Simulation summary

When BaCaS₂(112̄0) (P6₃/mmc, hexagonal) (film 6.2 angstroms in thickness) is calculated with LDA (remark: doubtful: it includes the strain energy of another functional's geometry), the surface energy is 0.9 J/m².

We ran HSE03 on GaAlAsSb(010) (Cm, monoclinic) (film 5.3 angstroms in thickness) and found that its density of states within about 0.2 eV of the Fermi level is 0.274 states/eV per atom.

When the (001) surface of Tl2CdGeS4 (I-42m) (9.7 Å film) is calculated with PBEsol, the work function is 5.4 eV.

We ran PBEsol on β-NaGaO₂(010) (film 3.6 angstroms in thickness) and found that its electron affinity is 3.2 eV.

We ran HSE06 on Pd₈GaTe₂(100) (P1̄, triclinic) (film 8.1 angstroms in thickness) (remark: doubtful: the cells may differ in a second way, such as a distortion that only some of them made, so their differences needn't come from the stated change) and found that its work function is 4.9 eV.

We ran LDA on FeSb₂ (Pnnm, orthorhombic) and found that its density of states within about 0.2 eV of the Fermi level is 0.510 states/eV per atom.

We ran optB88-vdW on a neutral Pd vacancy in Zr3PdZn2 (P4/mmm) (24-atom cell) and found that its density of states within about 0.4 eV of the Fermi level is 0.841 states/eV per atom.

When LaVO₄(001) (I4₁/a, tetragonal) (film 8.9 angstroms in thickness) is calculated with HSE06, the electron affinity is 3.2 eV.

When a neutral indium-on-tin antisite defect (In_Sn) (next to 3 Ag, 3 In and 6 Sn) in Ag₃In₇Sn₂ (P3m1, trigonal) (36-atom host supercell) is calculated with N12, the density of states within about 0.4 eV of the Fermi level is 0.397 states/eV per atom.

When silver incorporated on the copper sublattice (Ag_Cu) (10-fold site) in YHfCu₄ (P4/mmm, tetragonal) (12.5% Ag doping) is calculated with r2SCAN, the density of states within about 0.4 eV of the Fermi level is 0.364 states/eV per atom.

We ran revM06 on ThPbI2Br4 (Cc) (remark: doubtful: it includes the strain energy of another functional's geometry) and found that its energy of mixing from ThPbI6 and ThPbBr6 in the P-31c structure is 2.423 meV/atom.

We ran r2SCAN on iodine incorporated on the tellurium sublattice (I_Te) (site 3 of 4) in Hg₃SeTe₂ (P3m1, trigonal) (site fraction 1/16) and found that its substitution energy is -0.2 eV.

We ran r2SCAN on Ca₂SF₂(101̄1) (P3̄m1, trigonal) (film 9.0 angstroms in thickness) and found that its mean distance to the nearest neighbour is 2.303 Å, its distance between the film's outermost nuclei is 7.712 Å and its shortest distance between two atoms is 2.137 Å.

We ran rev-vdW-DF2 on MgOsO₄(010) (Cmmm, orthorhombic) (film 13.0 angstroms in thickness) and found that its work function is 6.0 eV.

We ran vdW-DF3-opt2 on V₃W₃Mo₂ (Immm, orthorhombic) and found that its density of states within about 0.2 eV of the Fermi level is 0.555 states/eV per atom.

When palladium incorporated on the platinum sublattice (Pd_Pt) (site 1 of 3) in Ta₄Pt₅Zn (P4/mmm, tetragonal) (4% Pd doping) is calculated with r2SCAN, the density of states within about 0.4 eV of the Fermi level is 0.489 states/eV per atom.